r2SCAN+rVV10 gives monoclinic PbLaO5N (#8) a ΔHf of -1.70 eV atom⁻¹. r2SCAN predicts that orthorhombic CoCa7N6 (#60) has a ΔHf of -0.83 eV atom⁻¹.